According to r2SCAN+rVV10, C6H7IO3 in P2_1, No. 4 has an occupation n_2p per C atom of 2.6, a C 2p-band center vs. VBM (occupied states) of -5.10 eV, an occupation n_1s per H atom of 0.6, a H 1s-band center vs. VBM (occupied states) of -5.51 eV, an occupation n_2p per O atom of 4.7 and an O 2p-band center vs. VBM (occupied states) of -3.65 eV.

According to r2SCAN, Sr2Ir3AuGe4 in P-4m2, No. 115 has an occupation n_5d per Ir atom of 8.2, an occupied Ir 5d band center relative to the Fermi level of -2.75 eV, an occupation n_5d per Au atom of 9.6, an occupied Au 5d band center relative to the Fermi level of -5.50 eV, an occupation n_4s per Ge atom of 1.5 and an occupied Ge 4s band center relative to the Fermi level of -9.19 eV.

According to r2SCAN, V2MoCr2 in R-3m has an occupation n_3d per V atom of 3.9, an occupied V 3d band center relative to the Fermi level of -1.63 eV, an occupation n_4d per Mo atom of 5.3, an occupied Mo 4d band center relative to the Fermi level of -2.57 eV, an occupation n_3d per Cr atom of 5.2 and an occupied Cr 3d band center relative to the Fermi level of -1.77 eV.

According to r2SCAN, PbPa2O6 in P-3m1, No. 164 has an occupation n_6s per Pb atom of 1.9, a Pb 6s-band center vs. VBM (occupied states) of -5.09 eV, an occupation n_6p per Pb atom of 0.8, a Pb 6p-band center vs. VBM (occupied states) of -3.32 eV, an occupation n_6d per Pa atom of 1.5 and a Pa 6d-band center vs. VBM (occupied states) of -3.93 eV.

At the r2SCAN level, Ba2Sr3Zn7 in P-62m, No. 189 shows an occupation n_5p per Ba atom of 6.0, an occupied Ba 5p band center relative to the Fermi level of -14.20 eV, an occupation n_3d per Zn atom of 10 and an occupied Zn 3d band center relative to the Fermi level of -7.32 eV.

According to r2SCAN, Mg8RuAu2 in Immm, No. 71 has an occupation n_4d per Ru atom of 8.2, an occupied Ru 4d band center relative to the Fermi level of -1.50 eV, an occupation n_5d per Au atom of 9.8 and an occupied Au 5d band center relative to the Fermi level of -5.27 eV.

According to r2SCAN, Pd6ZnBi in P4/mmm, No. 123 has an occupation n_4d per Pd atom of 9.4, an occupied Pd 4d band center relative to the Fermi level of -2.53 eV, an occupation n_3d per Zn atom of 10, an occupied Zn 3d band center relative to the Fermi level of -6.83 eV, an occupation n_6s per Bi atom of 1.8 and an occupied Bi 6s band center relative to the Fermi level of -10.96 eV.

At the r2SCAN level, ZnNi2Se3 in P-3m1, No. 164 shows an occupation n_3d per Zn atom of 10, an occupied Zn 3d band center relative to the Fermi level of -7.36 eV, an occupation n_3d per Ni atom of 8.7, an occupied Ni 3d band center relative to the Fermi level of -2.43 eV, an occupation n_4p per Se atom of 4.5 and an occupied Se 4p band center relative to the Fermi level of -3.95 eV.

According to r2SCAN, Ni3Rh2Te8 in C2/m has an occupation n_3d per Ni atom of 8.9, an occupied Ni 3d band center relative to the Fermi level of -2.37 eV, an occupation n_4d per Rh atom of 8.4, an occupied Rh 4d band center relative to the Fermi level of -2.85 eV, an occupation n_5s per Te atom of 1.9 and an occupied Te 5s band center relative to the Fermi level of -11.96 eV.

At the r2SCAN level, HfZr2Zn6 in P6/mmm, No. 191 shows an occupation n_5d per Hf atom of 3.7, an occupied Hf 5d band center relative to the Fermi level of -1.92 eV, an occupation n_4d per Zr atom of 3.6, an occupied Zr 4d band center relative to the Fermi level of -1.68 eV, an occupation n_3d per Zn atom of 9.9 and an occupied Zn 3d band center relative to the Fermi level of -7.22 eV.

According to r2SCAN+U, SmFeGe2O7 in P2_1/c, No. 14 has an occupation n_4p per Ge atom of 1.0, a Ge 4p-band center vs. VBM (occupied states) of -4.10 eV, an occupation n_2p per O atom of 5.0 and an O 2p-band center vs. VBM (occupied states) of -2.47 eV.

At the r2SCAN level, ScPtSi in Pnma, No. 62 shows an occupation n_3d per Sc atom of 1.8, an occupied Sc 3d band center relative to the Fermi level of -2.51 eV, an occupation n_5d per Pt atom of 8.9, an occupied Pt 5d band center relative to the Fermi level of -4.38 eV, an occupation n_3p per Si atom of 3.2 and an occupied Si 3p band center relative to the Fermi level of -3.79 eV.

According to r2SCAN+rVV10, CaLaCuTeSe2 in Cmcm, No. 63 has an occupation n_5d per La atom of 1.9, an occupation n_4f per La atom of 0.2, a La 4f-band center vs. VBM (occupied states) of -1.52 eV, an occupation n_3d per Cu atom of 9.8, a Cu 3d-band center vs. VBM (occupied states) of -2.07 eV and an occupation n_5s per Te atom of 1.8.

At the r2SCAN level, NbV4Ir5 in P4/mmm shows an occupation n_4d per Nb atom of 4.2, an occupied Nb 4d band center relative to the Fermi level of -2.69 eV, an occupation n_3d per V atom of 3.8, an occupied V 3d band center relative to the Fermi level of -2.36 eV, an occupation n_5d per Ir atom of 7.9 and an occupied Ir 5d band center relative to the Fermi level of -3.57 eV.

According to r2SCAN+rVV10, C6H5NO4S in P2_1/c, No. 14 has an occupation n_2p per C atom of 2.6, a C 2p-band center vs. VBM (occupied states) of -4.73 eV, an occupation n_1s per H atom of 0.6, a H 1s-band center vs. VBM (occupied states) of -5.86 eV, an occupation n_2p per O atom of 4.5 and an O 2p-band center vs. VBM (occupied states) of -3.67 eV.

According to r2SCAN+rVV10, C7H14N4OS in P-1, No. 2 has an occupation n_2p per C atom of 2.8, a C 2p-band center vs. VBM (occupied states) of -5.24 eV, an occupation n_1s per H atom of 0.6, a H 1s-band center vs. VBM (occupied states) of -5.61 eV, an occupation n_2p per O atom of 4.5 and an O 2p-band center vs. VBM (occupied states) of -4.93 eV.